Computed values

When trigonal GeSi3C3Sn [P3m1] (uniaxial [1-100] strain of +0.5%) is calculated with GFN1-xTB (tight binding), the calculated bandgap is 0.00 eV.